Calculated properties

When a regular Si-O bond near the interface of monoclinic HfO2(001) on amorphous SiO2 (0.6 Å into the amorphous SiO2 from interface 1, total charge 0, reaction: Si-O + H2 → Si-H + H-O) is calculated with r2SCAN (remark: one path at one site in one model; the bonds that change differ from those named; may include a change elsewhere in the stack; more than one step, with one saddle converged; not checked against measurements), the energy of the transition state relative to the neutral site alone and H2 in the gas is 2.31 eV.
When gaseous AlMe2(NEtMe) (name: (ethylmethylamido)dimethylaluminium) is calculated with ωB97M-V//ωB97X-D3(BJ) (remark: not checked against measurements; the ion is at best metastable), the adiabatic electron affinity is -0.31 eV and the anion vertical detachment energy is 0.35 eV.
When an O atom (bonded to 2 In, 1 Ga and 1 Zn; to 1 In, 1 Ga and 2 Zn without the defect; 2.23 Å from the defect) at an O vacancy (charge 0; the missing O was bonded to 2 In and 1 Ga; nearest metals Ga at 1.6 Å, In at 1.7 Å, In at 2.2 Å, Zn at 2.7 Å and Ga at 2.7 Å) in amorphous In-Ga-Zn-O (In:Ga:Zn = 1:3:2) is calculated with LAK on r2SCAN geometries (remark: such values missed their lab check; a learned potential made the glass), the quadrupole coupling C_Q of ¹⁷O is 3.53 MHz.
When gaseous AlCl2(AsH3) (name: (arsine)dichloroaluminium) is calculated with ωB97M-V//ωB97X-D3(BJ), the Al 3s share of the orbital emptied by vertical ionization is 39 %, the Al 3p share of the orbital emptied by vertical ionization is 26 %, the Cl 3p share of the orbital emptied by vertical ionization is 19 %, the share of the orbital emptied by vertical ionization that lies outside the free atoms' occupied shells is 7 % and the root-mean-square radius of the orbital emptied by vertical ionization is 2.0 Å.
We ran LAK ΔSCF on r2SCAN geometries on an In atom (neighbours O at 2.03, 2.06, 2.11, 2.18 and 2.28 Å; nearest metal Ga at 3.30 Å; 2.76 Å from the defect) at interstitial H (charge +1; as a hydroxyl; nearest metals In at 2.7 Å, Ga at 2.7 Å, In at 2.7 Å, In at 2.8 Å and In at 2.9 Å) in amorphous In-Ga-Zn-O (In:Ga:Zn = 4:1:1) (remark: not checked against measurements; a learned potential made the glass; without the cell's charged background, about 0.2 eV higher per unit of positive charge) and found that its core-level In 3d binding-energy shift (relative to its element's mean in the defect-free film) is 0.51 eV.
When fcc Cu(110) roughened by 0.25 monolayer of its own atoms on random lattice sites (mean of 2 samples, 108 Å² surface cell) is calculated with PBEsol + Boltzmann transport (remark: the same calculation in r2SCAN missed its lab check), the diffuseness 1 - p of electron scattering (share of drift momentum lost, 0 if specular) is 0.280, the added resistivity times thickness per surface of a thick film (averaged over current directions) is 3.67 μΩ cm nm, the added resistivity times thickness per surface of a thick film (current along [1-10]) is 3.06 μΩ cm nm and the added resistivity times thickness per surface of a thick film (current along [001]) is 4.28 μΩ cm nm.
We ran PBEsol on an Y atom occupying a Ti lattice site (Y<sub>Ti</sub>) in C54-TiSi<sub>2</sub> (remark: not checked against measurements) and found that its lowest principal value of the elastic dipole (positive if it expands the crystal) is 11.6 eV, its middle principal value of the elastic dipole (positive if it expands the crystal) is 13.9 eV and its highest principal value of the elastic dipole (positive if it expands the crystal) is 17.4 eV.
When the reaction Al(N(CH3)2)* → Al* + N(CH3)2* on Al/Co-terminated CoAl(110) is calculated with RPBE//rev-vdW-DF2 (remark: this method puts whole depositions too far uphill), the reaction energy (each species adsorbed separately) is 1.32 eV.
When a Ga atom (neighbours O at 1.84, 1.85 and 1.89 Å; nearest metal Zn at 3.12 Å; 1.8 Å from the defect) with the most spin in its sphere at an O vacancy (charge +1; the missing O was bonded to 2 In, 1 Ga and 1 Zn; nearest metals Ga at 1.8 Å, Zn at 1.9 Å, In at 2.7 Å, In at 2.8 Å and Zn at 3.3 Å) in amorphous In-Ga-Zn-O (In:Ga:Zn = 2:1:2) is calculated with r2SCAN (remark: a learned potential made the glass; this form is never the stable one in HSE06), the net s spin on the atom (in its PAW sphere) is 0.048 electrons, the net p spin on the atom (in its PAW sphere) is 0.064 electrons and the net d spin on the atom (in its PAW sphere) is 0.012 electrons.
When an O atom (bonded to 1 In and 2 Ga; 3.62 Å from the defect) at interstitial H (charge -1; as H on metal; nearest metals Ga at 1.6 Å, Zn at 2.9 Å, Ga at 3.2 Å, In at 3.2 Å and Ga at 3.3 Å) in InGaZnO<sub>4</sub> in the amorphous phase is calculated with r2SCAN (remark: such values missed their lab check; a learned potential made the glass; usually not the lowest form at this charge), the quadrupole coupling C_Q of ¹⁷O is 4.78 MHz and the field-gradient asymmetry η is 0.16.
We ran r2SCAN on r2SCAN+rVV10 geometries on an F atom (bonded to O of the surface; accepting an H bond from O) of reacted F2 (split into FHO (with OH from the slab, with no bond to the surface) and F (on Si)) on α-quartz SiO2(0001) with 9.7 geminal silanols per nm² (coverage 0.70 per nm²) (remark: other products may be lower; less sure, as electrons probably drifted into a level that the hole pulls down) and found that its Bader charge of F (with the core hole, counting its charge) is 0.20 e and its adsorbate's gain of Bader electrons with the core hole (which overstates the charge transfer) is 0.58.
We ran scalar-relativistic ωB97M-V on a pair of neutral Cd and Bi atoms in vacuum (lowest electronic state found, relative to the separated-atom limit) (remark: not checked against measurements; lacks spin-orbit coupling, which matters here) and found that its interaction energy (1.2 Å apart) is 146.7 eV, its interaction energy (1.3 Å apart) is 95.78 eV, its interaction energy (1.4 Å apart) is 62.59 eV, its interaction energy (1.5 Å apart) is 41.16 eV, its interaction energy (1.6 Å apart) is 27.18 eV and its interaction energy (1.8 Å apart) is 11.88 eV.
We ran ωB97M(2)//PBE0-D3(BJ) on the gas-phase reaction O2 → 2 O (remark: not checked against measurements) and found that its reaction enthalpy at 298 K is 502.3 kJ/mol.
When a random O atom in amorphous oxide of In and Ga in the atomic ratio 3:1 (defect-free) is calculated with r2SCAN with half a core hole (remark: such values missed their lab check; a learned potential made the glass), the scatter (1σ) of the centroid of the O K-edge absorption (over 32 sites) is 0.31 eV, the centroid of the O K-edge absorption (over 528 to 548 eV, with 1 eV broadening, calibrated to ZnO's measured peak, mean over the 8 sites where it's bonded to 2 In and 1 Ga) is 538.61 eV, the centroid of the O K-edge absorption (over 528 to 548 eV, with 1 eV broadening, calibrated to ZnO's measured peak, mean over the 6 sites where it's bonded to 3 In) is 538.24 eV, the centroid of the O K-edge absorption (over 528 to 548 eV, with 1 eV broadening, calibrated to ZnO's measured peak, mean over the 5 sites where it's bonded to 3 In and 1 Ga) is 538.56 eV, the centroid of the O K-edge absorption (over 528 to 548 eV, with 1 eV broadening, calibrated to ZnO's measured peak, mean over the 6 sites where it's bonded to 4 In) is 538.43 eV and the centroid of the O K-edge absorption (over 528 to 548 eV, with 1 eV broadening, calibrated to ZnO's measured peak, mean over the 6 sites where it's bonded to 1 In and 2 Ga) is 538.90 eV.
When O vacancy in the vicinity of the a-InGa<sub>3</sub>Zn<sub>2</sub>O<sub>8</sub>/a-HfO<sub>2</sub> interface (layer: amorphous HfO<sub>2</sub>, distance from interface 2: 0.9 Å, bonded atoms: 2 Hf + 1 Zn, Fermi level: VBM of a-InGa<sub>3</sub>Zn<sub>2</sub>O<sub>8</sub>, reference: O<sub>2</sub> molecules) is calculated with HSE06 (remark: one site in one model; not checked against measurements), the formation energy (charge +1) is 1.75 eV.
When CCCCC(ads) → CCC(ads) + C2(ads) on Ru(10-15) is calculated with harmonic transition-state theory on optB88-vdW//rev-vdW-DF2 (remark: the same calculation in rev-vdW-DF2 missed its lab check on barriers), the log10 of the forward rate constant in s⁻¹ (200 °C) is 5.4, the log10 of the forward rate constant in s⁻¹ (300 °C) is 6.8, the log10 of the forward rate constant in s⁻¹ (400 °C) is 7.8 and the log10 of the backward rate constant in s⁻¹ (300 °C, per site at unit coverages) is -1.6.